{"compound": "ordered Hg₀.₅Cd₀.₅Te", "space_group": "R3m", "system": "temperature: 300, bands: hse06, doping: 20", "method": "r²SCAN's bands fitted to HSE06's (with spin-orbit coupling)", "bandgap of the input band structure (HSE06 with spin-orbit coupling, negative if the bands overlap) [eV]": 0.25}
{"compound": "β-Li₃Sb", "system": "temperature: 600, bands: hse06, doping: 21", "method": "r²SCAN's bands fitted to HSE06's (with spin-orbit coupling)", "bandgap of the input band structure (HSE06 with spin-orbit coupling, negative if the bands overlap) [eV]": 0.98}
{"compound": "MgCuAs", "space_group": "I4̄c2", "system": "temperature: 600, bands: hse06, doping: 21", "method": "r²SCAN's bands fitted to HSE06's (with spin-orbit coupling)", "bandgap of the input band structure (HSE06 with spin-orbit coupling, negative if the bands overlap) [eV]": 0.72}
{"compound": "PtO₂", "space_group": "Cmce", "system": "temperature: 600, bands: hse06, doping: 21", "method": "r²SCAN's bands fitted to HSE06's (with spin-orbit coupling)", "bandgap of the input band structure (HSE06 with spin-orbit coupling, negative if the bands overlap) [eV]": 3.07}
{"compound": "La₂BiO₂", "space_group": "Cmcm", "system": "temperature: 300, bands: hse06, doping: 20", "method": "r²SCAN's bands fitted to HSE06's (with spin-orbit coupling)", "bandgap of the input band structure (HSE06 with spin-orbit coupling, negative if the bands overlap) [eV]": -0.01}
{"compound": "2H-WTe2", "space_group": "P63/mmc", "system": "temperature: 600, bands: hse06, doping: 19", "method": "r²SCAN's bands fitted to HSE06's (with spin-orbit coupling)", "bandgap of the input band structure (HSE06 with spin-orbit coupling, negative if the bands overlap) [eV]": 0.99}
{"compound": "Tl₃InTe₄", "space_group": "I4̄2m", "system": "temperature: 600, bands: hse06, doping: 20", "method": "r²SCAN's bands fitted to HSE06's (with spin-orbit coupling)", "bandgap of the input band structure (HSE06 with spin-orbit coupling, negative if the bands overlap) [eV]": 0.28}
{"compound": "AlSi₆As", "space_group": "P3m1", "method": "r²SCAN's bands fitted to HSE06's (with spin-orbit coupling)", "bandgap of the input band structure (HSE06 with spin-orbit coupling, negative if the bands overlap) [eV]": 0.13}
{"compound": "Sc₄O₄Se₃", "space_group": "Amm2", "method": "r²SCAN's bands fitted to HSE06's (with spin-orbit coupling)", "bandgap of the input band structure (HSE06 with spin-orbit coupling, negative if the bands overlap) [eV]": 1.39}
{"compound": "CdSb₂", "space_group": "I4₁22", "system": "temperature: 300, bands: hse06, doping: 19", "method": "r²SCAN's bands fitted to HSE06's (with spin-orbit coupling)", "bandgap of the input band structure (HSE06 with spin-orbit coupling, negative if the bands overlap) [eV]": 0.34}
{"compound": "WC-type HfS", "space_group": "P6̄m2", "method": "r²SCAN's bands fitted to HSE06's (with spin-orbit coupling)", "bandgap of the input band structure (HSE06 with spin-orbit coupling, negative if the bands overlap) [eV]": -0.20}
{"compound": "PtAs₂", "space_group": "Pa3̄", "system": "temperature: 600, bands: hse06, doping: 21", "method": "r²SCAN's bands fitted to HSE06's (with spin-orbit coupling)", "bandgap of the input band structure (HSE06 with spin-orbit coupling, negative if the bands overlap) [eV]": 0.72}